First-principles data

Crystal & Space group & Theory & Result & lab value \\
\hline
HfCu & P4/nmm & rev-vdW-DF2 & crystallographic density Dx 12.06 g/cc; formation energy ΔEcp relative to the most competing phases 9 meV atom⁻¹; Fermi-level density of states 0.55 per eV per atom & - \\
rutile SnO2 & P42/mnm & DFT-r2SCAN & crystallographic density Dx 6.91 g/cc; formation energy ΔEcp relative to the most competing phases -516 meV atom⁻¹ & density 6950 kg/m³ (tetragonal, 293 K) \\
ZnNiGe2O6 & C2/c & r²SCAN+U & crystallographic density Dx 5.54 g/cc; formation energy ΔEcp relative to the most competing phases 46 meV atom⁻¹ & - \\
orthorhombic CrVO4 & Cmcm & r²SCAN+U & crystallographic density Dx 4.01 g/cc; formation energy ΔEcp relative to the most competing phases -6 meV atom⁻¹ & - \\
Li2BaMg2Si2 & R-3m & r²SCAN+rVV10 & crystallographic density Dx 2.72 g/cc; formation energy ΔEcp relative to the most competing phases -5 meV atom⁻¹; cohesive energy (E_coh) 3.05 eV per atom; Fermi-level density of states 0.07 per eV per atom & - \\
NdIrGe & Pnma & DFT-r2SCAN & crystallographic density Dx 11.37 g/cc; formation energy ΔEcp relative to the most competing phases 9 meV atom⁻¹; Fermi-level density of states 0.47 per eV per atom & - \\
ZnInGaO4 & R3m & DFT-r2SCAN & crystallographic density Dx 6.37 g/cc; formation energy ΔEcp relative to the most competing phases 23 meV atom⁻¹; cohesive energy (E_coh) 4.43 eV per atom & ZnInGaO4 (amorphous): density 5.9 g/cm³ (film, X-ray reflectivity) \\
orthorhombic Ca2Ge & - & DFT-r2SCAN & crystallographic density Dx 3.04 g/cc; formation energy ΔEcp relative to the most competing phases -74 meV atom⁻¹; cohesive energy (E_coh) 3.41 eV per atom & - \\
VS & P63/mmc & DFT-r2SCAN & crystallographic density Dx 4.40 g/cc; formation energy ΔEcp relative to the most competing phases -95 meV atom⁻¹; cohesive energy (E_coh) 5.13 eV per atom & density 4.89 g/cm³ (hexagonal, theoretical density) \\
ZrVO4 & I41/a & DFT-r2SCAN & crystallographic density Dx 5.35 g/cc; formation energy ΔEcp relative to the most competing phases 36 meV atom⁻¹; cohesive energy (E_coh) 6.77 eV per atom & - \\
Mg14AlBi & P-6m2 & DFT-r2SCAN & crystallographic density Dx 2.66 g/cc; formation energy ΔEcp relative to the most competing phases 47 meV atom⁻¹; cohesive energy (E_coh) 1.87 eV per atom; Fermi-level density of states 0.35 per eV per atom & - \\
Hf4ZrN4 & I4/m & DFT-r2SCAN & crystallographic density Dx 12.24 g/cc; formation energy ΔEcp relative to the most competing phases 46 meV atom⁻¹; cohesive energy (E_coh) 7.31 eV per atom; Fermi-level density of states 0.42 per eV per atom & - \\
Mg6Se5S & C2/m & DFT-r2SCAN & crystallographic density Dx 3.96 g/cc; formation energy ΔEcp relative to the most competing phases 16 meV atom⁻¹; cohesive energy (E_coh) 3.65 eV per atom & - \\
MoIn4 & Im-3m & r²SCAN+rVV10 & crystallographic density Dx 7.27 g/cc; cohesive energy (E_coh) 3.35 eV per atom; Fermi-level density of states 0.07 per eV per atom & - \\
CuCd2GaSe2S2 & Cm & r²SCAN+rVV10 & crystallographic density Dx 4.95 g/cc; formation energy ΔEcp relative to the most competing phases 117 meV atom⁻¹; cohesive energy (E_coh) 3.28 eV per atom & - \\
awaruite (FeNi3) & - & DFT-r2SCAN & crystallographic density Dx 8.87 g/cc; formation energy ΔEcp relative to the most competing phases -29 meV atom⁻¹; cohesive energy (E_coh) 4.79 eV per atom; Fermi-level density of states 0.61 per eV per atom & - \\
CoTaTe5 & Cmcm & r²SCAN+rVV10 & crystallographic density Dx 8.01 g/cc; formation energy ΔEcp relative to the most competing phases 25 meV atom⁻¹; cohesive energy (E_coh) 3.95 eV per atom; Fermi-level density of states 0.40 per eV per atom & - \\
Nd2NiMnO6 & P21/c & r²SCAN+U & crystallographic density Dx 7.23 g/cc; formation energy ΔEcp relative to the most competing phases -49 meV atom⁻¹ & - \\
Gd2InSbO7 & Imma & DFT-r2SCAN & crystallographic density Dx 7.60 g/cc; formation energy ΔEcp relative to the most competing phases -17 meV atom⁻¹; cohesive energy (E_coh) 5.71 eV per atom & - \\
ordered BeGeSb1.5P0.5 & C2 & DFT-r2SCAN & crystallographic density Dx 5.01 g/cc; formation energy ΔEcp relative to the most competing phases 53 meV atom⁻¹; cohesive energy (E_coh) 3.35 eV per atom & - \\
Sr2Ti2As2OF2 & I4/mmm & DFT-r2SCAN & crystallographic density Dx 4.93 g/cc; formation energy ΔEcp relative to the most competing phases -31 meV atom⁻¹; cohesive energy (E_coh) 5.23 eV per atom & - \\
D023 HfAl3 & - & DFT-r2SCAN & crystallographic density Dx 6.39 g/cc; formation energy ΔEcp relative to the most competing phases -55 meV atom⁻¹; cohesive energy (E_coh) 4.72 eV per atom; Fermi-level density of states 0.27 per eV per atom & density 6.31 g/cm³ (X-ray) \\
Gd5C2Cl9 & P21/c & DFT-r2SCAN & crystallographic density Dx 4.40 g/cc; formation energy ΔEcp relative to the most competing phases 1 meV atom⁻¹; cohesive energy (E_coh) 5.09 eV per atom & - \\
2H-NbS2 & P63/mmc & rev-vdW-DF2 & crystallographic density Dx 4.45 g/cc; formation energy ΔEcp relative to the most competing phases 10 meV atom⁻¹; Fermi-level density of states 0.96 per eV per atom & density 4.41 g/cm³ (hexagonal) \\
MAX-phase Nb2GeC & - & DFT-r2SCAN & crystallographic density Dx 7.82 g/cc; cohesive energy (E_coh) 6.69 eV per atom; Fermi-level density of states 0.325 per eV per atom & density 7.7 g/cm³ (theoretical density from lattice parameters) \\
LaGeSbO6 & P312 & DFT-r2SCAN & crystallographic density Dx 5.97 g/cc; formation energy ΔEcp relative to the most competing phases -37 meV atom⁻¹; cohesive energy (E_coh) 5.41 eV per atom & - \\
MgCo2Mn2O8 & Imm2 & r²SCAN+U & crystallographic density Dx 4.77 g/cc; formation energy ΔEcp relative to the most competing phases 31 meV atom⁻¹ & - \\
Ca4GeN4 & P21/c & DFT-r2SCAN & crystallographic density Dx 3.47 g/cc; formation energy ΔEcp relative to the most competing phases -31 meV atom⁻¹; cohesive energy (E_coh) 4.48 eV per atom & - \\
ThSc4 & Cmmm & DFT-r2SCAN & crystallographic density Dx 5.24 g/cc; formation energy ΔEcp relative to the most competing phases 49 meV atom⁻¹; cohesive energy (E_coh) 4.36 eV per atom; Fermi-level density of states 1.35 per eV per atom & - \\
La3SiN4F & Pnma & DFT-r2SCAN & crystallographic density Dx 6.51 g/cc; formation energy ΔEcp relative to the most competing phases -25 meV atom⁻¹; cohesive energy (E_coh) 6.11 eV per atom & - \\
BaTm2NiO5 & Pnma & DFT-r2SCAN & crystallographic density Dx 8.67 g/cc; formation energy ΔEcp relative to the most competing phases 2 meV atom⁻¹ & - \\
Ca4Al6O12Te & I-43m & DFT-r2SCAN & crystallographic density Dx 2.77 g/cc; formation energy ΔEcp relative to the most competing phases -5 meV atom⁻¹; cohesive energy (E_coh) 6.09 eV per atom & - \\